Simulation summary

CrTiZrN3 [Imm2] / SevenNet-0 (machine-learned potential) / lowest optical phonon at the zone centre (negative if imaginary) 140.3 cm⁻¹
RuMoN₂ [No. 164] / GGA-PBE / lowest optical phonon at the zone centre (negative if imaginary) -116.3 cm⁻¹
ordered ZnSe₀.₅Te₀.₅ [No. 156] / PBE+D3 / lowest optical phonon at the zone centre (negative if imaginary) 38.32 cm⁻¹
TaSe₂, nanosheet, in-plane uniaxial ε = +2%, ⊥ shortest lattice translation, other dimensions kept constant / GGA-PBE / lowest optical phonon at the zone centre (negative if imaginary) 128.1 cm⁻¹
ordered Cd₀.₈Hg₀.₂S [No. 82] / GGA-PBEsol / lowest optical phonon at the zone centre (negative if imaginary) 42.02 cm⁻¹
ordered Mo₀.₅W₀.₅O₃ [No. 99], -0.8% (001) biaxial strain / GGA-PBE / lowest optical phonon at the zone centre (negative if imaginary) -357.9 cm⁻¹
PdNiSi [No. 216] / GGA-PBE / lowest optical phonon at the zone centre (negative if imaginary) 195.4 cm⁻¹
NiAs-type FeS [No. 194], lattice parameters set to FeSe values / GGA-PBE / lowest optical phonon at the zone centre (negative if imaginary) 34.47 cm⁻¹
TiO2 [P3221], -0.8% biaxial strain in the (0001) plane / Buckingham (force field) / lowest optical phonon at the zone centre (negative if imaginary) 53.82 cm⁻¹
hexagonal Ag₂O, (0001)-plane biaxial strain: +4.5%, cell clamped out of plane / r²SCAN / lowest optical phonon at the zone centre (negative if imaginary) 106.2 cm⁻¹
PdPt3 [Pm-3m] / GGA-PBE / lowest optical phonon at the zone centre (negative if imaginary) 119.1 cm⁻¹
Ag₂KInF₆ [No. 225] / PET-MAD-S 1.6 (machine-learned potential) / lowest optical phonon at the zone centre (negative if imaginary) -159.0 cm⁻¹
LuCu2InO4 [P-3m1] / r²SCAN+D3(BJ) / lowest optical phonon at the zone centre (negative if imaginary) 31.06 cm⁻¹
ordered Si₀.₅Ge₀.₂₅Sn₀.₂₅ [No. 156] / r²SCAN / lowest optical phonon at the zone centre (negative if imaginary) 56.56 cm⁻¹
MoPAs [No. 8] / SevenNet-0 (machine-learned potential) / lowest optical phonon at the zone centre (negative if imaginary) 91.63 cm⁻¹
MnFeF4 [Cmmm] / PET-OMat-S (machine-learned potential) / lowest optical phonon at the zone centre (negative if imaginary) 34.91 cm⁻¹
ordered In₀.₃₇₅Al₀.₆₂₅P [No. 8] / PET-OMat-S (machine-learned potential) / lowest optical phonon at the zone centre (negative if imaginary) 50.73 cm⁻¹
TiHfCN [No. 123], +0.75% (001) biaxial strain / MACE-MPA-0 (machine-learned potential) / lowest optical phonon at the zone centre (negative if imaginary) 179.6 cm⁻¹
InGaAsSb [No. 156] / r²SCAN / lowest optical phonon at the zone centre (negative if imaginary) 42.35 cm⁻¹
NaSb [No. 123], lattice parameters set to NaPb values / GGA-PBEsol / lowest optical phonon at the zone centre (negative if imaginary) 94.73 cm⁻¹
TaWTi [P3m1] / PET-OMat-S (machine-learned potential) / lowest optical phonon at the zone centre (negative if imaginary) 48.95 cm⁻¹
CoNiSi4 [P4/mmm] / DFT-LDA / lowest optical phonon at the zone centre (negative if imaginary) 187.1 cm⁻¹
Mg₈SnSiGe₂ [No. 139] / DFT-LDA / lowest optical phonon at the zone centre (negative if imaginary) 101.8 cm⁻¹
Y2Re4SnGeC2 [Amm2] / PET-OMat-S (machine-learned potential) / lowest optical phonon at the zone centre (negative if imaginary) 66.01 cm⁻¹
TiN, +1% [001] uniaxial strain / PET-OMat-S (machine-learned potential) / lowest optical phonon at the zone centre (negative if imaginary) 459.6 cm⁻¹
Ge₂PBr, nanosheet / MACE-MPA-0 (machine-learned potential) / lowest optical phonon at the zone centre (negative if imaginary) -41.40 cm⁻¹
hexagonal-diamond Ge / Tersoff (force field) / lowest optical phonon at the zone centre (negative if imaginary) 110.9 cm⁻¹
HfSSe [No. 156], +1.5% [0001] uniaxial strain / optB88-vdW / lowest optical phonon at the zone centre (negative if imaginary) 111.6 cm⁻¹
TiAg [No. 129] / DFT-LDA / lowest optical phonon at the zone centre (negative if imaginary) 148.6 cm⁻¹
Pt2Co3Ni3 [P4mm] / EAM (force field) / lowest optical phonon at the zone centre (negative if imaginary) 91.63 cm⁻¹
ordered In₀.₅Ga₀.₅Se [No. 160], at 4 GPa / DFT-LDA / lowest optical phonon at the zone centre (negative if imaginary) 51.05 cm⁻¹
Al₃GaB₂N₆ [No. 1] / PET-MAD-S 1.6+D3(BJ) (machine-learned potential) / lowest optical phonon at the zone centre (negative if imaginary) 235.6 cm⁻¹